Mg2BaLi2Si2 (10-11) (R-3m) was studied in r²SCAN+rVV10, where its ionization energy equals 2.62 eV. Within DFT-r2SCAN, TiPb2O4 (110) (P42/mbc) is found to have an ionization energy of 4.61 eV. BeGeAs2 (010) (Pna21) was studied in DFT-r2SCAN, where its ionization energy equals 5.23 eV. Within DFT-r2SCAN, Al2ZnAs2Te (310) (C2221) is found to have an ionization energy of 5.52 eV. The (20-1) surface of Al4SiO8 (C2/m) was studied in DFT-r2SCAN, where its ionization energy equals 8.50 eV. PtRb2Te2 (110) (Immm) was studied in r²SCAN+rVV10, where its ionization energy equals 3.31 eV. Within DFT-r2SCAN, Dy2O4 (01-11) (P-3m1) (remark: 4f levels left out) is found to have an ionization energy of 5.41 eV. The (001) surface of CsLiS (P4/nmm) was studied in r²SCAN+rVV10, where its ionization energy equals 2.16 eV. Within DFT-r2SCAN, half-Heusler MgLiSb (110) is found to have an ionization energy of 4.61 eV. Sn3HfO8 (20-1) (P2/m) was studied in DFT-r2SCAN, where its ionization energy equals 7.76 eV. Within DFT-r2SCAN, the (12-32) surface of BaCu6HgIn6O14 (R-3) is found to have an ionization energy of 4.66 eV. The (001) surface of Os3Ga2Ge3 (P-4n2) was studied in DFT-r2SCAN, where its ionization energy equals 4.73 eV. Within r²SCAN+rVV10, AgNdCl4 (010) (P-1) (remark: 4f levels left out) is found to have an ionization energy of 7.16 eV. Within DFT-r2SCAN, ordered Hg0.5Cd0.25Zn0.25S (010) (Cm) is found to have an ionization energy of 5.81 eV. Within DFT-r2SCAN, Y7Li3Ge2S8 (001) (P-1) is found to have an ionization energy of 4.30 eV. SnSrTe2 (0001) (P-3m1) was studied in DFT-r2SCAN, where its ionization energy equals 4.76 eV. Within r²SCAN+rVV10, the (10-1) surface of (C6H10N2)Br2 (P-1) is found to have an ionization energy of 6.97 eV. Ca3BN3 (110) (P4/mmm) was studied in DFT-r2SCAN, where its ionization energy equals 2.76 eV. Within r²SCAN+rVV10, the (10-10) surface of YSF (P63/mmc) is found to have an ionization energy of 6.50 eV. Within r²SCAN+rVV10, AlZn2AgTe4 (001) (P-42m) is found to have an ionization energy of 5.29 eV. Within DFT-r2SCAN, the (010) surface of NaSbO2 (C2/c) is found to have an ionization energy of 4.64 eV. Within DFT-r2SCAN, the (101) surface of KCuSnTe2 (Pnma) is found to have an ionization energy of 3.45 eV. KHTe2O6F2 (011) (P-1) was studied in r²SCAN+rVV10, where its ionization energy equals 7.43 eV. Within DFT-r2SCAN, In6KSbAs4Te2 (001) (P-4m2) is found to have an ionization energy of 2.73 eV. Within DFT-r2SCAN, BeSrF4 (100) (I41/amd) is found to have an ionization energy of 8.94 eV. CuLu2LiSe4 (001) (P2/m) was studied in r²SCAN+rVV10, where its ionization energy equals 5.29 eV. Within DFT-r2SCAN, the (101) surface of CuAl3PN5 (C2221) is found to have an ionization energy of 4.48 eV. BeZnCd2Te4 (010) (Pc) was studied in DFT-PBEsol, where its ionization energy equals 5.24 eV. MgSO4 (110) (C2/m) was studied in r²SCAN+rVV10, where its ionization energy equals 7.13 eV. Within r²SCAN+U, Ti5Cu2O12 (100) (P21/c) is found to have an ionization energy of 6.15 eV. Within r²SCAN+rVV10, the (100) surface of RaCO3 (Pmmn) is found to have an ionization energy of 4.55 eV. Within DFT-r2SCAN, Bi2LaO4I (001) (P4/mmm) is found to have an ionization energy of 6.84 eV.